Computed values

Task: estimate the the study of adsorption in BEEF-vdW (on RPBE's structures) result for a (131)-oriented orthorhombic GeMn5 surface (Cmmm, #65) (slab: large).
Answer: Bayesian error estimate for the CH3 adsorption energy (BEEF-vdW) 0.21 eV